Calculated properties

alpha-WO3 [P4/nmm] | DFT (PBEsol) (remark: doubtful) | electron effective mass: 0.24 m_e; vs measured: WO3 (P21/c): electron mass = 0.9 m_e (298 K, approximate value)
BaPb4Te4S [Immm] | DFT (PBEsol) | electron effective mass: 0.16 m_e
MnGeCl4 [C2/m] | HSE06 hybrid DFT (remark: doubtful) | electron effective mass: 0.68 m_e
HfSHBr [R3m], sheet, 2 layers | DFT-LDA | electron effective mass: 2.23 m_e
Hg2SeS [P21/m] | HSE06+D3(BJ) | electron effective mass: 0.40 m_e
ordered ZnSe0.2Te0.8 [I-4m2] | HISS | electron effective mass: 0.13 m_e
YZnPS [R-3m], free-standing 2D crystal, 1-layer | DFT-LDA | electron effective mass: 0.11 m_e
Cs2KRbMg2Cd2Sb4 [Fmm2] | BEEF-vdW (remark: doubtful: the gap is so narrow that the bands may be inverted) | electron effective mass: 0.12 m_e
CsCrTe2 [R-3m] | r2SCAN+rVV10 | electron effective mass: 0.31 m_e
MgZn3C4N8 [C2] | DFT (PBEsol) | electron effective mass: 0.80 m_e
SnGe2SiSe7S [P1] | LAK | electron effective mass: 1.32 m_e
InSb3S6 [Cmc2_1], free-standing 2D crystal, layer count 2 | TASK | electron effective mass: 0.35 m_e
Ba2Sc2Au2Te3Se3 [Pm] | r2SCAN meta-GGA | electron effective mass: 0.54 m_e
Ga5NP4 [Imm2] | DFT (PBEsol) (remark: doubtful: the gap is so narrow that the bands may be inverted) | electron effective mass: 0.09 m_e
bismuth telluride BiTe2 [C2/m], free-standing 2D crystal, 1-layer | HSE06+D3(BJ) | electron effective mass: 0.19 m_e
lanthanum aluminum gallium oxide La2AlGaO6 [P2_1/c] | DFT (PBEsol) | electron effective mass: 0.70 m_e
rubidium rhenium iodide Rb2ReI6 [Fm-3m] | TASK (remark: not the ground state; doubtful) | electron effective mass: 1.49 m_e
ordered PbSe0.375S0.625 [P2/m] | WC (remark: doubtful: the gap is so narrow that the bands may be inverted) | electron effective mass: 0.13 m_e
ordered BaSe0.5S1.5 [P1] | TASK (remark: doubtful) | electron effective mass: 0.27 m_e
lanthanum lutetium tungsten oxide LaLuW3O12 [Cc] | r2SCAN meta-GGA | electron effective mass: 2.37 m_e
Zr2Sn2S7Se [Pm] | HSE06+D3 | electron effective mass: 0.43 m_e
tin lead fluoride SnPb3F12 [P4/mmm] | vdW-DF | electron effective mass: 0.48 m_e
indium telluride InTe [R-3m], free-standing 2D crystal, layer count 2 | HSE06+D3 | electron effective mass: 0.13 m_e
Sb2SnTe5 [P1] | r2SCAN+D3(BJ) | electron effective mass: 0.46 m_e
InGaS2Se [Cmc21] | SCAN+rVV10 | electron effective mass: 0.21 m_e
NbV3O10 [P1] | AM05 (remark: doubtful) | electron effective mass: 1.88 m_e
Y2Ag2ZrTiS8 [C2/m] | SCAN | electron effective mass: 0.42 m_e
LuScH2O2Se2 [Pm] | r2SCAN meta-GGA | electron effective mass: 1.36 m_e
CdZn2Te3 [Imm2] | r2SCAN meta-GGA | electron effective mass: 0.10 m_e
CuAgZnSiS4 [Pc] | r2SCAN meta-GGA | electron effective mass: 0.24 m_e
Al2GeO5 [Cmcm] | r2SCAN meta-GGA | electron effective mass: 0.46 m_e
SnPbSb2O4Cl2 [Amm2] | DFT (PBEsol) | electron effective mass: 0.33 m_e